clean ruthenium (0001) surface, reaction HfCp(NMe2)3 → C11H22HfN3* + H* (by C-H scission; HfCp(NMe2)3 = (cyclopentadienyl)tris(dimethylamido)hafnium) at a full inhibitor layer of butanal (bound by butanal → C4H7O* + ½ H2; 3.8 per nm²), surface cell area 1.57 nm²
functional: r²SCAN+rVV10
remark: an unconfirmed saddle
TS bond length of the reacting C–H pair: 1.81 angstrom
TS bond length of the reacting H–Ru pair: 1.79 angstrom
TS bond length of the reacting C–Ru pair: 3.52 angstrom

clean tungsten (110) surface, reaction Hf(MeCp)2Me(OMe) → C14H19HfO* + H* (by C-H scission; Hf(MeCp)2Me(OMe) = methoxo(methyl)bis(methylcyclopentadienyl)hafnium) at a full inhibitor layer of ethanol (bound by EtOH → C2H5O* + ½ H2; 6.7 per nm²), less one molecule per cell,, surface cell area 1.48 nm²
functional: r²SCAN+rVV10
remark: the reference layer relaxed to a lower form
TS bond length of the reacting C–H pair: 1.96 angstrom
TS bond length of the reacting H–W pair: 1.92 angstrom
TS bond length of the reacting C–W pair: 3.18 angstrom